Calculated properties

orthorhombic SnGeS2 (No. 26)
functional: r2SCAN+rVV10
atomic volume: 23 Å³/atom

Nb4C3As (P63/mmc)
functional: DFT-r2SCAN
atomic volume: 13 Å³/atom

tetragonal strontium bismuth arsenide Sr8Bi5As (No. 82)
functional: r2SCAN+rVV10
atomic volume: 36 Å³/atom

tetragonal Sr-Ca-Zn compound Sr4CaZn (No. 123)
functional: DFT-r2SCAN
atomic volume: 44 Å³/atom

CoAl5 (I4/mcm)
functional: DFT-r2SCAN
atomic volume: 15 Å³/atom

YScInGa (P4mm)
functional: DFT-r2SCAN
atomic volume: 22 Å³/atom

monoclinic silver copper bromide Ag3CuBr6 (No. 14)
functional: r2SCAN+rVV10
atomic volume: 26 Å³/atom

C18H20O8P2Pb (C2)
functional: r2SCAN+rVV10
atomic volume: 10 Å³/atom